First-principles data

BEEF-vdW gives Ge5 In2 Sn3 Sr4 Zn6 [#42] (remark: doubtful) a DOS within ~0.4 eV of EF of 0.217 states/eV per atom. DFT-PBEsol gives Cu12 Ga3 Ge1 [#42] (+1% biaxial strain in the (100) plane) a DOS within ~0.4 eV of EF of 0.302 states/eV per atom, an energy difference ΔE with respect to the unstrained lattice of 1.935 meV atom⁻¹ and a half-trace of the in-plane stress tensor (compression negative) of 2.557 GPa. r²SCAN+SOC gives La4 S7 Sb1 [#115] (on the lattice of La4AsS7) a DOS within ~0.4 eV of EF of 0.195 states/eV per atom. DFT-PBEsol predicts that Cu4 Ni1 [#84] has a DOS within ~0.4 eV of EF of 0.501 states/eV per atom. r²SCAN+rVV10 predicts that Fe2 N1 S3 [#6] has a DOS within ~0.4 eV of EF of 0.213 states/eV per atom, a spin polarization near EF of -13.67 % and a highest spin magnetic moment among all atomic sites of 1.096 μB. DFT (r2SCAN) gives In2 O1 Y4 [#11] (+2% biaxial strain in the (001) plane, other dimensions held) a DOS within ~0.4 eV of EF of 0.525 states/eV per atom, an energy difference ΔE with respect to the unstrained lattice of 7.560 meV atom⁻¹ and a half-trace of the in-plane stress tensor (compression negative) of 2.335 GPa. DFT (r2SCAN) predicts that Zr4AlIn [Pmmn] has a DOS within ~0.4 eV of EF of 0.898 states/eV per atom and an energy relative to the ordered P-6m2 structure of -4.548 meV atom⁻¹. DFT (r2SCAN) gives CaCo2Ge2 [I4/mmm] a DOS within ~0.4 eV of EF of 0.464 states/eV per atom. SG4 gives ScTiCu2Si2 [P21/m] a DOS within ~0.4 eV of EF of 0.528 states/eV per atom. DFT (LDA) predicts that Pt3 Se10 Sn1 Zr1 [#156] (+0.8% biaxial strain in the (0001) plane) has a DOS within ~0.4 eV of EF of 0.220 states/eV per atom. r²SCAN+SOC predicts that Mo4 Pt4 Ru4 Ta1 W3 [#71] (-4.5% biaxial strain in the (001) plane) has a DOS within ~0.4 eV of EF of 0.650 states/eV per atom. DFT (LDA) gives Cd1 Sb2 Sn1 [#38] a DOS within ~0.4 eV of EF of 0.259 states/eV per atom.